DFT results

| compound | symmetry | case | theory | remark | result |
|---|---|---|---|---|---|
| monoclinic HfO₂ | - | Co_Hf, charge +2, spin 3/2, about C1 symmetry, nucleus: O with 3 Hf at 2.13 to 2.20 Å, 2.9 Å from the atom with the most spin | PBEsol on HSE06 geometries | a lower, rearranged state exists; the ground state is unsure; another electronic state than HSE06's | isotropic ¹⁷O hyperfine coupling a -7.75 MHz; axial ¹⁷O hyperfine coupling b (A∥ = a + 2b) -25.9 MHz; quadrupole coupling eQVzz/h of ¹⁷O -6.71 MHz; net spin on the atom (in its Voronoi cell) 0.513 electrons |
| alpha-quartz SiO₂ | P3₂21, #154 | (C_Si + Al_Si) complex, charge +1, spin 1, about C1 symmetry, nucleus: O with 1 Si at 1.60 Å and 1 Al at 1.68 Å, 5.17 Å from the atom with the most spin | DFT-HSE06 | - | isotropic ¹⁷O hyperfine coupling a -2.73 MHz; axial ¹⁷O hyperfine coupling b (A∥ = a + 2b) -6.91 MHz; quadrupole coupling eQVzz/h of ¹⁷O -3.58 MHz; field-gradient asymmetry η 0.72; net spin on the atom (in its Voronoi cell) 0.081 electrons; net s spin on the atom (in its PAW sphere) 0.001 electrons |